Computed values

[DFT-r2SCAN] MgPb4S3Se2 (Cm): calculated smallest direct gap = 1.362 eV